Simulation summary

Crystal & Space group & Case & Functional & Remark & Result \\
\hline
bixbyite Y2O3 & - & Zr_Y–Zr_Y, charge 0, on the Y site with 6 O at 2.25 to 2.33 Å, atom: O with 2 Zr at 2.15 Å and 2 Y at 2.26 to 2.33 Å, 2.2 Å from the defect & DFT-r2SCAN & - & Bader charge of O (ground state) -1.42 e; change in the Bader charge of O (from the perfect crystal) 0.05 e \\
sinoite (Si2N2O) & - & C_N–B_Si, charge 0 & DFT-r2SCAN & - & Bader charge of O (mean over 2 atoms 3.1 Å from the defect's centre) -1.62 e; Bader charge of Si (mean over 2 atoms 3.5 Å from the defect's centre) 3.12 e; Bader charge of N (one atom 3.7 Å from the defect's centre) -2.31 e; Bader charge of N (one atom 3.9 Å from the defect's centre) -2.31 e \\
pristine anatase TiO2(101) & - & surface O atom (bonded to 2 Ti, and to Ga of the adsorbate; level with the adsorbate-free surface's top heavy atom) beside intact adsorbed GaEt3, coverage 0.86 per nm² & r2SCAN on r2SCAN+rVV10 geometries & - & Bader charge of O (ground state) -1.14 e; Bader charge of O (with the core hole, counting its charge) -0.74 e \\
4H-SiC & P63mc & O on C's site next to S on C's site, 4H polytype, charge 0, on the C site with 4 Si at 1.89 Å and the C site with 4 Si at 1.88 to 1.90 Å, atom: O with 2 Si at 1.62 to 1.67 Å, part of the defect & DFT-r2SCAN & - & Bader charge of O (ground state) -1.66 e \\
MgO & - & B_Mg–B_Mg, charge 0 & DFT-r2SCAN & leaves out electrons in basins with no nucleus & Bader charge of O (mean over 2 atoms 1.6 Å from the defect's centre) -1.64 e; Bader charge of O (mean over 2 atoms 2.2 Å from the defect's centre) -1.64 e; Bader charge of Mg (mean over 2 atoms 2.7 Å from the defect's centre) 1.66 e; Bader charge of O (mean over 2 atoms 2.8 Å from the defect's centre) -1.65 e; Bader charge of O (mean over 2 atoms 3.0 Å from the defect's centre) -1.64 e; Bader charge of Mg (mean over 2 atoms 3.3 Å from the defect's centre) 1.66 e \\
α-cristobalite SiO2(101) surface with 4.9 single silanol groups per nm² & - & surface O atom (bonded to Si, and to Ga of the adsorbate; 0.4 Å below the adsorbate-free surface's top heavy atom) beside the adsorbed product of the step O-GaMe2* + NH3 → O-GaMe(NH2)* + CH4 (earlier: GaMe3 binds at O-H and loses Me as CH4), coverage 0.61 per nm² & r2SCAN on r2SCAN+rVV10 geometries & the product may have lower forms & Bader charge of O (ground state) -1.50 e; Bader charge of O (with the core hole, counting its charge) -0.85 e \\
bare Mo(110) slab & - & O atom (bonded to C, and to 2 Mo of the surface; one of 2 alike) of intact adsorbed Cr(CO)6, coverage 0.89 per nm² & r2SCAN on r2SCAN+rVV10 geometries & - & Bader charge of O (ground state) -1.16 e; Bader charge of O (with the core hole, counting its charge) -0.77 e; adsorbate's gain of Bader electrons with the core hole (which overstates the charge transfer) 0.80 \\
orthorhombic Hf0.5Zr0.5O2 between W(001) electrodes & - & O atom (bonded to 1 Hf at 2.06 Å, 2 Zr at 2.20 to 2.21 Å and 1 La at 2.59 Å; bonded to the added La; 3.7 Å into the orthorhombic Hf0.5Zr0.5O2 from the electrode's outer plane that the polarization points towards) at La on Hf's site (2.4 Å into the orthorhombic Hf0.5Zr0.5O2 from the electrode's outer plane that the polarization points towards) in a stack & DFT-r2SCAN & one small model of the interface & Bader charge of O (ground state) -1.36 e; gain of electrons on the atom with a core hole (in the bands within about 1 eV of the Fermi level) 0.00 \\
distorted, bare (100) slab of cubic TaN & - & O atom (bonded to C, and to Ta of the surface; one of 4 alike) of intact adsorbed dicobalt hexacarbonyl tert-butylacetylene, coverage 0.65 per nm² & r2SCAN on r2SCAN+rVV10 geometries & the thin slab distorts; the surface is metastable, as it has a lower form; a lower magnetic state wasn't used; partly dissociated, with a bond stretched by over 18% & Bader charge of O (ground state) -1.22 e; Bader charge of O (with the core hole, counting its charge) -0.76 e; adsorbate's gain of Bader electrons with the core hole (which overstates the charge transfer) 0.73; range of the initial-state O 1s shifts over the like atoms (highest less lowest) 0.06 eV \\
AlN(0001), with three F for every four top Al atoms & - & O atom (bonded to 2 H, and to Al of the surface; donating 2 H bonds to F) of intact adsorbed H2O, coverage 1.00 per nm² & r2SCAN on r2SCAN+rVV10 geometries & the slab has an unscreened polarization field; a bond of the surface opens & Bader charge of O (ground state) -1.44 e; Bader charge of O (with the core hole, counting its charge) -0.90 e; adsorbate's gain of Bader electrons with the core hole (which overstates the charge transfer) 0.18 \\
bare TiN(100) & - & O atom (bonded to S, and to Ti of the surface) of intact adsorbed SOCl2, coverage 0.86 per nm² & r2SCAN on r2SCAN+rVV10 geometries & partly dissociated, with a bond stretched by over 18%; at best metastable, as a reacted form is lower & Bader charge of O (ground state) -1.22 e; Bader charge of O (with the core hole, counting its charge) -0.78 e; adsorbate's gain of Bader electrons with the core hole (which overstates the charge transfer) 0.72 \\
β-Si3N4 (10-10) surface without adsorbates & - & O atom (bonded to H and C) of intact adsorbed acetic acid, coverage 0.76 per nm² & r2SCAN on r2SCAN+rVV10 geometries & at best metastable, as a reacted form is lower; a bond of the surface opens & Bader charge of O (ground state) -1.18 e; Bader charge of O (with the core hole, counting its charge) -0.70 e; adsorbate's gain of Bader electrons with the core hole (which overstates the charge transfer) 0.20 \\
additional O atom in a-Hf41Si11N48 & - & in one cell, at the highest saddle of the easiest endless path, with nearby atoms Si 1.90, Hf 2.02, Hf 2.15 Å away & DFT-r2SCAN & a learned potential made the glass & Bader charge of O -1.44 e; rough partial volume of O 8.9 Å³; largest displacement of a host atom (one of N) 0.67 Å \\
baddeleyite-type HfO2 & - & S_O–Ba_Hf, charge +2, on the O site with 3 Hf at 2.04 to 2.14 Å & DFT-r2SCAN & - & Bader charge of O (one atom 4.6 Å from the defect's centre) -1.34 e; Bader charge of O (one atom 5.6 Å from the defect's centre) -1.31 e \\
Ge(100)-(2×1), with one OH and one H on each dimer, and every OH on the same side of the row & - & surface O atom (bonded to H, and to Si of the adsorbate; donating an H bond to O; 0.2 Å above the adsorbate-free surface's top heavy atom) beside reacted SiHCl3 (split into Cl3HOSi (with OH from the slab, with no bond to the surface) and H (on Ge)), coverage 0.78 per nm² & r2SCAN on r2SCAN+rVV10 geometries & other products may be lower & Bader charge of O (ground state) -1.53 e; Bader charge of O (with the core hole, counting its charge) -0.91 e \\
amorphous Al2O3 with 7.2 OH groups/nm² & - & surface O atom (bonded to H and Al, and to Hf of the adsorbate; donating an H bond to N; 0.5 Å below the adsorbate-free surface's top heavy atom) beside intact adsorbed Hf(NEt2)4, coverage 0.45 per nm² & r2SCAN on r2SCAN+rVV10 geometries & one small patch, and a learned potential made the glass; the surface is metastable, as it has a lower form; at best metastable, as a reacted form is lower & Bader charge of O (ground state) -1.48 e; Bader charge of O (with the core hole, counting its charge) -0.90 e \\